Computed values

formula & symmetry & theory & formation energy per atom [eV/atom] \\
\hline
Ta4W & I4/m & GGA-PBEsol & 0.0 \\